DFT results

1. MgIn (P4/mmm), +1% biaxial strain in the (110) plane: DFT (PBE) density of states N(E) averaged over approximately E_F ± 0.2 eV 0.422 states/eV per atom, average v_F 12.54 10⁵ m/s, strain energy per atom 1.056 meV atom⁻¹, average in-plane normal stress (+ tensile, − compressive) 0.769 GPa
2. Mn4SSeTe2 (#160): DFT (PBE) (remark: doubtful) density of states N(E) averaged over approximately E_F ± 0.2 eV 0.381 states/eV per atom, spin polarisation in the vicinity of the Fermi level -45.93 %
3. B20 nickel monosilicide (#198), +1.2% [111] uniaxial strain: DFT (PBE) density of states N(E) averaged over approximately E_F ± 0.2 eV 0.342 states/eV per atom
4. ZrVMnOs (F-43m): PBE+rVV10L (remark: doubtful) density of states N(E) averaged over approximately E_F ± 0.2 eV 0.305 states/eV per atom
5. RuIrNiCu (Pmm2), -1% uniaxial strain along [100]: DFT (PBE) density of states N(E) averaged over approximately E_F ± 0.2 eV 1.013 states/eV per atom, average v_F 3.003 10⁵ m/s, strain energy per atom 1.630 meV atom⁻¹
6. B2 TaRu: DFT (PBE) density of states N(E) averaged over approximately E_F ± 0.2 eV 1.537 states/eV per atom, average v_F 3.215 10⁵ m/s
7. ordered Sn0.25Ge0.75 (#115), +2% [110] uniaxial strain: DFT-LDA density of states N(E) averaged over approximately E_F ± 0.2 eV 0.056 states/eV per atom, strain energy per atom 2.313 meV atom⁻¹, uniaxial tensile stress (negative in compression) 1.488 GPa
8. BaCaRu2O6 (P4/mmm), at 10 GPa: DFT (PBEsol) density of states N(E) averaged over approximately E_F ± 0.2 eV 0.524 states/eV per atom, spin polarisation in the vicinity of the Fermi level 8.83 %, largest local magnetic moment (spin contribution) 1.081 μB
9. TiTaC2 (R-3m): DFT (PBE) density of states N(E) averaged over approximately E_F ± 0.2 eV 0.301 states/eV per atom, average v_F 6.623 10⁵ m/s
10. yttrium monochloride (#221): r²SCAN+D3(BJ) density of states N(E) averaged over approximately E_F ± 0.2 eV 0.324 states/eV per atom, average v_F 8.975 10⁵ m/s, ΔE relative to R-3m 511.1 meV atom⁻¹
11. CrCoAs (#129): r²SCAN+rVV10 density of states N(E) averaged over approximately E_F ± 0.2 eV 0.852 states/eV per atom, spin polarisation in the vicinity of the Fermi level 59.81 %, largest local magnetic moment (spin contribution) 2.595 μB
12. PbGe (I-4m2), on the lattice of SnGe: DFT-LDA density of states N(E) averaged over approximately E_F ± 0.2 eV 0.413 states/eV per atom, average v_F 13.14 10⁵ m/s
13. LiBTe2 (R3m): DFT (PBE) density of states N(E) averaged over approximately E_F ± 0.2 eV 0.303 states/eV per atom, average v_F 3.374 10⁵ m/s
14. FeCoPdAu (#47): r2SCAN meta-GGA density of states N(E) averaged over approximately E_F ± 0.2 eV 0.573 states/eV per atom, average v_F 3.904 10⁵ m/s, spin polarisation in the vicinity of the Fermi level -64.63 %, largest local magnetic moment (spin contribution) 3.283 μB
15. LiSc2Ga2 (#127), (100) biaxial strain, ε = +2.4%: DFT (PBE) (remark: doubtful: the k-mesh, or the interpolation on it, may be too coarse) density of states N(E) averaged over approximately E_F ± 0.2 eV 0.788 states/eV per atom
16. CoRh (#11), in the CoFe lattice: DFT (PBEsol) density of states N(E) averaged over approximately E_F ± 0.2 eV 1.540 states/eV per atom, spin polarisation in the vicinity of the Fermi level 16.97 %, largest local magnetic moment (spin contribution) 1.303 μB
17. AuNi3In2 (#187): revPBE density of states N(E) averaged over approximately E_F ± 0.2 eV 0.574 states/eV per atom
18. cubic rhenium(VI) oxide, (110) biaxial strain, ε = +1%: WC (remark: doubtful) density of states N(E) averaged over approximately E_F ± 0.2 eV 0.221 states/eV per atom
19. Cu3SbS4 (#217), in the Na3SbS4 lattice: DFT (PBEsol) density of states N(E) averaged over approximately E_F ± 0.2 eV 0.679 states/eV per atom
20. TaRu2 (#227), in the TaFe2 lattice: DFT (PBEsol) density of states N(E) averaged over approximately E_F ± 0.2 eV 0.909 states/eV per atom
21. Sn4GeSi3 (Pm): DFT (PBE) density of states N(E) averaged over approximately E_F ± 0.2 eV 0.083 states/eV per atom
22. ReSeTe, sheet: PW91 density of states N(E) averaged over approximately E_F ± 0.2 eV 0.812 states/eV per atom
23. NiAl5 (C2/m), -4.5% uniaxial strain along [100]: DFT-LDA density of states N(E) averaged over approximately E_F ± 0.2 eV 0.345 states/eV per atom
24. Ca2CdNiO6 (#123): BLYP density of states N(E) averaged over approximately E_F ± 0.2 eV 0.651 states/eV per atom, spin polarisation in the vicinity of the Fermi level -63.10 %
25. Zr2TiTaSi4 (#25): optB88-vdW density of states N(E) averaged over approximately E_F ± 0.2 eV 0.460 states/eV per atom
26. NbS2 (P-3m1): PBE+D3(BJ) density of states N(E) averaged over approximately E_F ± 0.2 eV 0.543 states/eV per atom, average v_F 4.814 10⁵ m/s
27. VWS2Se2 (#156), in the TaWS2Se2 lattice: DFT-LDA density of states N(E) averaged over approximately E_F ± 0.2 eV 0.493 states/eV per atom, spin polarisation in the vicinity of the Fermi level -20.83 %, largest local magnetic moment (spin contribution) 0.384 μB
28. Ir2Pt2GeSi3 (#6), +2% [100] uniaxial strain: r2SCAN meta-GGA density of states N(E) averaged over approximately E_F ± 0.2 eV 0.148 states/eV per atom, strain energy per atom 6.026 meV atom⁻¹, uniaxial tensile stress (negative in compression) 6.284 GPa
29. ordered TiSi0.5Ge0.5 (#47), -2% [001] uniaxial strain: DFT (PBEsol) density of states N(E) averaged over approximately E_F ± 0.2 eV 0.583 states/eV per atom, strain energy per atom 1.216 meV atom⁻¹, uniaxial tensile stress (negative in compression) -1.172 GPa
30. ordered Sn0.5Ge0.5Pb3 (#111), P = 6 GPa: DFT (PBEsol) density of states N(E) averaged over approximately E_F ± 0.2 eV 0.182 states/eV per atom
31. TaIrSi2 (#31): revPBE density of states N(E) averaged over approximately E_F ± 0.2 eV 0.392 states/eV per atom
32. Ag2Cu3AuSn2 (#6), (001) biaxial strain, ε = -1%: DFT (PBE) density of states N(E) averaged over approximately E_F ± 0.2 eV 0.281 states/eV per atom, strain energy per atom 1.347 meV atom⁻¹, average in-plane normal stress (+ tensile, − compressive) -1.142 GPa